Calculated properties

Migration of the argon interstitial in Pd (space group Fm-3m) (Ar substituting for Pd and displacing it when at rest, top saddle along the 3D diffusion path, Ar bonded to 6 Pd, host Pd shifted off ideal lattice positions) was studied in r2SCAN (remark: run without spin, though r2SCAN would give the crystal moments; rough, from a coarse k-mesh), where its Ω_rel equals 33.1 Å3.
Within HSE06, sulfur substituting for arsenic neighboring nitrogen substituting for arsenic in AsGa (charge 0, spin 1/2, about Cs symmetry, nucleus: Ga with 4 As at 2.45 to 2.47 Å, 7.57 Å from the atom with the most spin) (remark: this charge is never the stable one; probably depends on the cell's size) is found to have a local spin population from Voronoi analysis of 0.012 electrons, a spin-up minus spin-down s occupation in the atom's PAW sphere of 0.006 electrons, an integrated p spin density inside the atomic PAW sphere of 0.004 electrons and a d contribution to the site's PAW-sphere spin magnetisation of 0.001 electrons.
Within r2SCAN+rVV10, the band of the Si-Cl stretch of Cl bonded to Si (one mode per cell) at the reacting site before the step Cl* + H* → HCl(g) (at two bonded surface atoms (Si-Cl and Ge-H)) on otherwise H-terminated Si(110) (1.3 nm² surface cell) is found to have a wave number (harmonic) of 509 cm-1 and a ν̃_harm with H replaced by ²H of 514 cm-1.
Within r2SCAN + T-matrix and Boltzmann transport, gold substituting for indium in AsIn (charge q = 0, 2S = 2, n_def = 1×10²⁰ cm⁻³) (remark: this method missed its lab check; leaves out scattering by the defect's spin or reorientation; the host's gap nearly or wholly closes in this functional; sensitive to a small gap between the defect's levels) is found to have an avg. phonon-defect relaxation rate 1/τ_def (f = 0.5 THz) of 1.7 ns⁻¹, an avg. phonon-defect relaxation rate 1/τ_def (f = 1 THz) of 160 ns⁻¹, an avg. phonon-defect relaxation rate 1/τ_def (f = 1.5 THz) of 58 ns⁻¹ and an avg. phonon-defect relaxation rate 1/τ_def (f = 2 THz) of 52 ns⁻¹.
Within optB88-vdW//rev-vdW-DF2, the reaction Ni(CH2CHCH2)(Cp)* → Ni(Cp)* + CH2CHCH2* on Al-terminated Ni2Al3(10-11) (remark: this method puts whole depositions too far uphill) is found to have a surface reaction energy ΔE, each adsorbate in its own cell of -3.54 eV.
Within PBEsol, polar o-HfO2 with 3.12% of the cations replaced by Be and 1.56% of the O sites left vacant as compensation (Hf31BeO63 SQS (one configuration), (001) film strained biaxially by -2%, collective polarization reversal with role reversal of polar and spacer layers) (remark: the same calculation in r2SCAN+rVV10 missed its lab check; real films switch at far lower fields) is found to have a forward-switching intrinsic E_c, from the steepest gradient of the energy–polarization path of 13.8 MV/cm and a theoretical intrinsic coercivity from the steepest slope of the polarization-reversal path, backward of 15.3 MV/cm.
Within r2SCAN+rVV10//rev-vdW-DF2, the reaction Ru(tmm)(CO)3* → Ru(CO)3* + tmm* on Ru(10-15) precovered with 2.4 tmm per nm² (1.69 nm² cell, tmm: trimethylenemethane) (remark: the same calculation in rev-vdW-DF2 missed its lab check on clean surfaces' barriers; a ligand is bound by another atom than usual; the barrier may be far too high, as the path may not begin at the reactant's lowest pose) is found to have an intrinsic activation energy of the surface step, from the adsorbed reactant of 0.65 eV.
Cr migration by the vacancy mechanism in W (space group Pm-3n) (on W's site, paired with a vacancy of W) was studied in r2SCAN (remark: not checked against measurements), where its diffusion barrier along [100] equals 2.86 eV, its upper bound on the 3D migration barrier equals 2.91 eV, its highest saddle-point energy for solute jumps, relative to the most stable solute–vacancy pair equals 2.57 eV and its solute–vacancy binding energy (positive = attractive) equals 0.01 eV.
Within LAK on r2SCAN geometries, an H atom (neighbours Ga at 1.89 Å (which has 4 O), Ga at 1.97 Å (4 O), In at 1.99 Å (5 O); nearest O at 2.42 and 2.46 Å) at interstitial H (charge -1; as H on metal; nearest metals Ga at 1.9 Å, Ga at 2.0 Å, In at 2.0 Å, Zn at 2.6 Å and In at 3.3 Å) in In-Ga-Zn oxide (amorphous, 2:3:1 metal atomic ratio) (remark: such values missed their lab check, which had only other elements; a learned potential made the glass; usually not the lowest form at this charge) is found to have a ²H QCC (C_Q) of -0.037 MHz and an asymmetry η_Q of the quadrupole coupling tensor of 0.58.
Within r2SCAN on HSE06 geometries, interstitial hydrogen neighboring lithium substituting for aluminum in AlN (charge +1, spin 1, about Cs symmetry, nucleus: N with 4 Al at 1.88 to 1.90 Å, 2.92 Å from the atom with the most spin, mean of 2 alike) (remark: the ground state is unsure) is found to have an e²Qq/h (¹⁴N) of 0.16 MHz and a local spin population from Voronoi analysis of 0.042 electrons.
Within G0W0@ωB97X-D3(BJ)//ωB97X-D3(BJ), gaseous MgCp2(OH2) (name: aquabis(cyclopentadienyl)magnesium) (remark: not checked against measurements) is found to have an ionisation energy of occupied level 14, counted from the highest, degenerate levels grouped of 26.3 eV and an ionisation energy of occupied level 15, counted from the highest, degenerate levels grouped of 33.8 eV.
The reaction HF(g) → HF(surface, split or whole) on GaN(10-10), with one OH on each top Ga and one H on each top N, after adsorbing 2.0 HF per nm² (0.99 nm² cell) was studied in RPBE//r2SCAN+rVV10 (remark: not checked against measurements; a rebuilt layer, which a real surface needn't reach), where its mean ΔE_rxn from zero up to this coverage equals -0.66 eV and its average ΔE of reaction over the coverage range from 1.0 per nm² to the present coverage equals -0.31 eV.
Within optB88-vdW//rev-vdW-DF2, Cu(Me-amd) adsorbed on Al-terminated θ-CuAl2(001) precovered with 6.2 C2H5 per nm² (1.46 nm² cell, Me-amd: N,N'-dimethylacetamidinate) (remark: the same calculation in rev-vdW-DF2 missed its lab check on clean surfaces; the surface itself rearranges; the layer rearranges into a higher form than its reference, and a lower one may exist; an adsorbed state may be short-lived; the layer has a lower arrangement that the search missed) is found to have an adsorption energy difference from the bare surface (positive if weaker) of 1.79 eV.
Within r2SCAN molecular dynamics, the recoil ejection of SiCl2 from the surface of rearranged form of amorphous Si3N4 with NH2 and NH, then modified (added HCl: 6.9 per nm²) (kick along the outward normal to the group SiCl2 as a whole, which has 2 Si-N bonds to the surface and whose Si lies 4.09 Å below the highest atom, 1.16 nm² cell at 0 K, one trajectory after a recoil of 28.07 eV, the departing fragment being the kicked atoms with any ligands that hung on them, less any that have broken away) (remark: a learned potential made the glass) is found to have a normal-component kinetic energy of the leaving fragment at 61.04 fs of 11.13 eV, a normal-component kinetic energy of the leaving fragment at 71.54 fs of 9.85 eV, a normal-component kinetic energy of the leaving fragment at 83.54 fs of 8.71 eV, a normal-component kinetic energy of the leaving fragment at 104.54 fs of 3.71 eV and a normal-component kinetic energy of the leaving fragment at 118.04 fs of 4.14 eV.
An H atom (of a hydroxyl; nearest O at 1.003 and 1.73 Å; its O has Ga at 1.88 Å (which has 4 O), Ga at 1.90 Å (4 O)) at interstitial H (charge +1; as a hydroxyl; nearest metals Ga at 2.4 Å, Ga at 2.5 Å, Zn at 2.8 Å, Zn at 2.8 Å and Ga at 3.0 Å) in amorphous oxide of Ga and Zn in the atomic ratio 1:1 was studied in r2SCAN (remark: such values missed their lab check, which had only other elements; a learned potential made the glass), where its ²H QCC (C_Q) equals 0.188 MHz and its asymmetry η_Q of the quadrupole coupling tensor equals 0.14.
An ordered monolayer of the phosphonic acid C11H25O4P (R-PO(OH)2 → RPO3H* + H*, R = 11-hydroxyundecyl, H* on a surface anion) on unmodified ZrO2(-111) in the monoclinic phase was studied in optB88-vdW on rev-vdW-DF2 geometries (remark: this kind of calculation missed its lab check; at one density or more, a proton has passed between the heads, so the equation gives their average form; at one density or more, protons moved, so the layer isn't quite the equation's product), where its energetically most favourable coverage on a per-molecule basis, of 2.25 and 4.51 equals 2.25 molecules/nm².